We ran HSEsol on NaAcMg4Zn12N12 (space group R3) and found that its heat of formation is -0.27 eV per atom.
When NaHf3N4 (space group R-3m) is calculated with PBEsol, the heat of formation is -1.60 eV per atom.
When Li2NiGa (space group F-43m) is calculated with PBEsol, the heat of formation is -0.28 eV per atom.
We ran r2SCAN+U on PdTi11O24 (space group C222) and found that its heat of formation is -3.04 eV per atom.